DFT results

Within r2SCAN, ordered Cs₀.₅Rb₀.₅ClF (I4mm, tetragonal) is found to have an electron density of states mass of 3.1 m_e, an effective density of conduction states at 300 K of 1.3e+20 per cm³, a distance to the next conduction band of 2.61 eV, a hole mass of 5.1 m_e, a hole density of states mass of 16 m_e and an effective density of valence states at 300 K of 1.7e+21 per cm³.
EuF₃Fr (Pm-3m, cubic) was studied in r2SCAN, where its volume equals 22.1 Å³ per atom.
AlCu₃La₄ (Pmm2, orthorhombic) was studied in r2SCAN, where its nearest neighbours (Cu–Cu) equals 2.65 Å, its nearest neighbours (Cu–Al) equals 2.67 Å, its nearest neighbours (La–Cu) equals 2.99 Å and its nearest neighbours (La–Al) equals 3.18 Å.
Within r2SCAN, ordered Mg₀.₅Zn₂.₅Ni₂ (P4/mmm, tetragonal) is found to have a plasma frequency of 5.00 eV, a rms Fermi velocity of 5.39 ×10⁵ m/s, a resistivity times mean free path of 11.2 ×10⁻¹⁶ Ω m², a lowest plasma frequency of 4.14 eV, a highest plasma frequency of 5.38 eV and a resistivity times mean free path along best axis of 9.19 ×10⁻¹⁶ Ω m².
Within r²SCAN+rVV10, C₈H₂₀BNaO₄ (P2₁2₁2, orthorhombic) is found to have a formation energy of -0.53 eV per atom.
Within r2SCAN, Mn3Co4Sb (I4/mmm) is found to have a states at the Fermi level of 0.40 per eV per atom.
Within r²SCAN+rVV10 shifted to the HSE06 gap, AuCs₂S₄Ta (Fddd, orthorhombic) is found to have a refractive index at long wavelengths of 2.16, an electronic permittivity of 4.67, a refractive index at 589 nm of 2.28, a birefringence at long wavelengths of 0.168, a birefringence at 589 nm of 0.198 and a Abbe number of 12.
CuZn2TeO6 (P21/c) was studied in r²SCAN+U, where its mean Bader charge (Cu) equals 1.26 e, its mean Bader charge (Zn) equals 1.39 e, its mean Bader charge (Te) equals 3.42 e and its mean Bader charge (O) equals -1.24 e.
Within r²SCAN+rVV10, ordered SnSb₀.₅As₀.₅ (R3m, rhombohedral) is found to have a mean Bader basin volume (Sn) of 23.9 Å³, a mean Bader basin volume (Sb) of 31.0 Å³ and a mean Bader basin volume (As) of 25.7 Å³.
Hf₃Mn₂Zn (P4/mmm, tetragonal) was studied in r²SCAN+SOC, where its magnetic anisotropy constant equals -9.27 MJ/m³, its magnetic anisotropy energy equals -3.1 meV per magnetic atom and its spin magnetisation equals 0.40 T.
Within r2SCAN, As₂Nb₂V₃ (C2/m, monoclinic) is found to have a volume of 15.2 Å³ per atom.
Within r2SCAN, FeRh₄Sc₃ (P4/mmm, tetragonal) is found to have a formation energy of -0.83 eV per atom.
F₆InLiSn (P-31c, trigonal) was studied in r2SCAN, where its hole mass (in the ab plane) equals 1.4 m_e and its hole mass (along c) equals 1.1 m_e.
Within GW (G₀W₀@r²SCAN), LiBr·H₂O (Cmcm, orthorhombic) is found to have a calculated band gap of 7.50 eV.
Ir₃La₆Se (P2₁/m, monoclinic) was studied in r2SCAN, where its resistivity times mean free path along worst axis equals 56.4 ×10⁻¹⁶ Ω m².
Within r²SCAN+rVV10, C₄₈H₂₆S₂ (C2, monoclinic) is found to have an electron density of states mass of 9.5 m_e, an effective density of conduction states at 300 K of 7.4e+20 per cm³, a distance to the next conduction band of 0.04 eV, a hole mass of 2.5 m_e, a hole density of states mass of 2.7 m_e and an effective density of valence states at 300 K of 1.1e+20 per cm³.